DFT-PBEsol gives CoAuNi<sub>2</sub>Si<sub>4</sub> [No. 6] (ε<sub>biax</sub> = -3% in the (001) plane, all other strains zero) (remark: doubtful) an elastic strain energy of 32.88 meV atom⁻¹. DFT-PBE gives ordered AlAs<sub>0.5</sub>Sb<sub>0.5</sub> [No. 156] a formation energy from the elements of -0.3 eV per atom. DFT (r2SCAN) predicts that CsK3V2F12 [P-4m2] has a largest local spin magnetic moment μ<sub>spin</sub> of 0.960 μ_B. WC gives NiRu [No. 123] (in the NiFe lattice) a net spin moment of 0.0 μB per atom. PET-OMat-S (machine-learned potential) predicts that PbCdSeTe [R3m] (at 6 GPa) has an average volume per atom of 26 Å^3/atom. PET-OMat-S+D3(BJ) (machine-learned potential) gives SiO<sub>2</sub> [No. 180] (-1% biaxial strain parallel to (0001)) an elastic strain energy of 1.213 meV atom⁻¹ and a mean in-plane normal stress in the tension-positive convention of -1.392 GPa. DFT (r2SCAN) predicts that MgSnTa<sub>2</sub>O<sub>8</sub> [No. 38] has a calculated direct band gap of 2.770 eV. DFT-PBEsol predicts that Fe<sub>2</sub>CoNi [No. 139] (remark: doubtful) has an electronic DOS in a window of about ±0.2 eV centered on the Fermi energy of 0.980 states/eV per atom and a spin polarisation in the vicinity of the Fermi level of -53.33 %.